Calculated properties

## orthorhombic Cs2Li4AsSb in Pmm2
hybrid DFT (HSE06) results
computed smallest direct gap: 1.387 eV

## rhombohedral InAl2BP4 in R3m, 4 GPa
mBEEF results
computed smallest direct gap: 0.613 eV

## PbGe2Cl6 in C2/m
DFT (r2SCAN) results
density: 3.005 g/cm³
mean distance to the nearest neighbour: 2.407 Å
lattice constant a: 13.07 Å
lattice constant b: 7.621 Å
β of the conventional cell: 107.8 °
mean distance from the Cl site to its first shell of neighbours: 2.347 Å

## MgHgO2 in Pmmn
PET-OMAD-S (machine-learned potential) results
volume: 12.1 Å³/atom